DFT results

We ran DFT (r2SCAN) on AgCu4In4Pt3 (P3m1, no. 156) and found that its density of states N(E) averaged over approximately E_F ± 0.4 eV is 0.305 states/eV per atom.
We ran DFT (PBEsol) on Br2Cl2CrRb2 (I4/mmm, no. 139) (AFM, alternating (101) planes) and found that its density of states N(E) averaged over approximately E_F ± 0.4 eV is 0.247 states/eV per atom, its maximum spin magnetic moment on a single atom is 3.556 μ_B and its energy referenced to the state obtained from a ferromagnetic (FM) initial guess is 130.7 meV per Cr atom.
When B2CoMo (Pnma, no. 62) is calculated with DFT (r2SCAN), the density of states N(E) averaged over approximately E_F ± 0.4 eV is 0.494 states/eV per atom.
When MoPd2 (I4/mmm, no. 139) is calculated with rMGGAC, the density of states N(E) averaged over approximately E_F ± 0.4 eV is 0.709 states/eV per atom.
We ran hybrid DFT (HSE06) on GeSn3S7Te (P3m1) and found that its density of states N(E) averaged over approximately E_F ± 0.4 eV is 0.123 states/eV per atom.
When Ba2Nb5O9 (P4/mmm, no. 123) (+1.5% equibiaxial strain in (100)) is calculated with hybrid DFT (HSE06), the density of states N(E) averaged over approximately E_F ± 0.4 eV is 0.114 states/eV per atom, the strain energy is 7.651 meV per atom and the avg. in-plane stress (+ = tension) is 5.906 GPa.
We ran DFT (LDA) on CrHf2N5Zr2 (Immm, no. 71) (nonmagnetic calculation) and found that its density of states N(E) averaged over approximately E_F ± 0.4 eV is 0.565 states/eV per atom.
We ran DFT (LDA) on LaCoSn4 (Cmcm) and found that its density of states N(E) averaged over approximately E_F ± 0.4 eV is 0.626 states/eV per atom.
We ran DFT (PBEsol) on Zr3TiSb2As2 (P-6m2) and found that its density of states N(E) averaged over approximately E_F ± 0.4 eV is 0.366 states/eV per atom.
When Co2Ni2RuSi10 (R3m, no. 160) (P = 12 GPa) is calculated with WC, the density of states N(E) averaged over approximately E_F ± 0.4 eV is 0.251 states/eV per atom.
When ordered Zr2Al0.5In0.5 (Pmma, no. 51) is calculated with HSE12s, the density of states N(E) averaged over approximately E_F ± 0.4 eV is 0.797 states/eV per atom.
When As3Ga5N5Sb3 (Pm, no. 6) is calculated with r²SCAN-L, the density of states N(E) averaged over approximately E_F ± 0.4 eV is 0.232 states/eV per atom.